HSE06 ΔSCF on r²SCAN+rVV10 geometries run on bare wurtzite ZnO(10-10), surface Zn atom (bonded to 4 O, and to Ti of the adsorbate; 1.4 Å below the adsorbate-free surface's top heavy atom) beside the adsorbed product of the step Ti(OiPr)4 → Ti(OiPr)3* + OiPr*, coverage 0.75 per nm² (remark: its lab check passed, but had no case like this; the product may have lower forms) finished: core-level Zn 2p3/2 binding-energy shift (relative to the substrate's own line) = 0.73 eV